{"compound": "Tl₂SnCl₆", "space_group": "Fm3̄m", "method": "r2SCAN+rVV10", "hole mass in the heaviest direction [mₑ]": 1.53, "holes' distance to the next band at their edge [eV]": 0.02, "electrons' least distance to the next band, among the states near their edge [eV]": 4.01, "holes' least distance to the next band, among the states near their edge [eV]": 0.00}